Calculated properties

La4Ni3Sb8 [P-4m2]; r2SCAN meta-GGA; density of states N(E) averaged over approximately EF ± 0.4 eV 0.533 states/eV per atom
CoPdAs6 [C2/m], neutral As vacancy (site 2 of 4), 32 atoms per supercell; r2SCAN meta-GGA; density of states N(E) averaged over approximately EF ± 0.4 eV 0.323 states/eV per atom
Ta3Mo [Pmma], neutral Ta vacancy (site 1 of 3), 32 atoms per supercell; SCAN+rVV10; density of states N(E) averaged over approximately EF ± 0.4 eV 1.016 states/eV per atom
Zr4GaB [P4/mcc]; WC; density of states N(E) averaged over approximately EF ± 0.4 eV 1.101 states/eV per atom